First-principles data

Within r2SCAN, the (11-20) face of trigonal TlNiGaF6 (#149) (film thickness 5.2 Å) is found to have a largest spin moment on one atom of 1.711 μB.
cubic Mn2CoAl (#216) was studied in PBEsol+SOC (remark: doubtful: the moment doesn't fit the electron count, so bands are partly filled on this k-mesh), where its largest spin moment on one atom equals 3.056 μB and its largest orbital moment on one atom, in size equals 0.061 μB.
Within PBEsol+SOC, the (110) face of tetragonal Ru2CoNi2Al5 (#123) (film thickness 4.2 Å) is found to have a largest spin moment on one atom of 0.420 μB and a largest orbital moment on one atom, in size of 0.029 μB.
The (11-20) surface of MnSb2O6 (P-31m) (5.2 Å film) was studied in r2SCAN (remark: doubtful: the cell's symmetry or starting geometry may have kept it from a lower structure), where its largest spin moment on one atom equals 2.525 μB.
A two-dimensional crystal of monoclinic CrGaSe3 (#11) (2 layers thick) was studied in BEEF-vdW, where its largest spin moment on one atom equals 3.008 μB.
trigonal Ba5V5O14 (#164) was studied in r2SCAN+D3(BJ)-ATM, where its largest spin moment on one atom equals 1.759 μB.
trigonal CsYMnBr6 (#149) was studied in r2SCAN+rVV10, where its largest spin moment on one atom equals 4.609 μB.
La3VAlS7 (P63) was studied in r2SCAN (remark: not the ground state), where its largest spin moment on one atom equals 2.444 μB.
Experimentally, Mn3O4 (hausmannite, I41/amd) has an ordered moment of 3.17 μB (for Mn, 29 K, octahedral B' site). Mn3O4 (I41/a) was studied in PBEsol+SOC, where its largest spin moment on one atom equals 4.160 μB and its largest orbital moment on one atom, in size equals 0.003 μB.
Within PBEsol, silver-site tantalum (Ta_Ag) in delafossite silver indium oxide (#166) (on 1 of 7 sublattice sites) (remark: doubtful: differences from other cells or methods may come from unequal k-meshes, smearings or other settings) is found to have a largest spin moment on one atom of 0.567 μB.
Within PBEsol, sulfur-site phosphorus (P_S) (site 2 of 2) in monoclinic Sr5S4Se (#12) (on 1 of 12 sublattice sites) (remark: doubtful: two programs disagree under PBEsol) is found to have a largest spin moment on one atom of 0.555 μB.
In experiments on USAs (P4/nmm), the ordered moment is 1.2 μB (ZrSiS type, for U). Within HISS, tetragonal USAs (#129) is found to have a largest spin moment on one atom of 2.438 μB.
tetragonal ZrVN2 (#141) was studied in HSE06 (remark: not the ground state), where its largest spin moment on one atom equals 2.150 μB.
orthorhombic MgV2O5 (#63) was studied in TASK, where its largest spin moment on one atom equals 1.127 μB.
Within PBEsol, the (100) face of tetragonal Fr2MoOCl5 (#107) (film thickness 10.9 Å) is found to have a largest spin moment on one atom of 0.442 μB.
Within HSE06, orthorhombic iron(III) antimonate (FeSbO4) (#65) is found to have a largest spin moment on one atom of 4.214 μB.